Calculated properties

| Crystal | Symmetry | Theory | Result |
|---|---|---|---|
| Ta4W3Al | Pmmm | r2SCAN | mean Bader charge (Ta) 0.57 e; mean Bader charge (W) -0.82 e; mean Bader charge (Al) 0.18 e |
| ScCo4Ga3 | P4/mmm | r2SCAN | mean Bader charge (Sc) 1.46 e; mean Bader charge (Co) -0.46 e; mean Bader charge (Ga) 0.13 e |
| Ti2NiPdGe2 | Pm | r2SCAN | mean Bader charge (Ti) 1.49 e; mean Bader charge (Ni) -0.92 e; mean Bader charge (Pd) -1.23 e; mean Bader charge (Ge) -0.41 e |
| ScMg3Ag2 | P6_3/mmc | r2SCAN | mean Bader charge (Sc) 1.38 e; mean Bader charge (Mg) 1.37 e; mean Bader charge (Ag) -2.75 e |
| C20H13Br2P | P-1 | r²SCAN+rVV10 | mean Bader charge (C) -0.12 e; mean Bader charge (H) 0.06 e; mean Bader charge (P) 1.71 e; mean Bader charge (Br) -0.09 e |
| Co5Al2GeB2 | P4/mbm | r2SCAN | mean Bader charge (Co) -0.60 e; mean Bader charge (Al) 2.11 e; mean Bader charge (Ge) -0.01 e; mean Bader charge (B) -0.61 e |
| FrRbAs3 | Fmmm | r²SCAN+rVV10 | mean Bader charge (Fr) 0.75 e; mean Bader charge (Rb) 0.77 e; mean Bader charge (As) -0.51 e |
| SrIn2P2 | P6_3/mmc | r²SCAN+rVV10 | mean Bader charge (Sr) 1.43 e; mean Bader charge (In) 0.65 e; mean Bader charge (P) -1.36 e |
| Ir5Pt | Cmmm | r2SCAN | mean Bader charge (Ir) 0.03 e; mean Bader charge (Pt) -0.17 e |
| CoSn3 | P2_1/m | r2SCAN | mean Bader charge (Co) -0.29 e; mean Bader charge (Sn) 0.10 e |
| Mg4IrAu3 | P4/mmm | r2SCAN | mean Bader charge (Mg) 1.62 e; mean Bader charge (Ir) -1.93 e; mean Bader charge (Au) -1.52 e |
| Ra2MgCl6 | P2_1/c | r²SCAN+rVV10 | mean Bader charge (Ra) 1.67 e; mean Bader charge (Mg) 1.73 e; mean Bader charge (Cl) -0.84 e |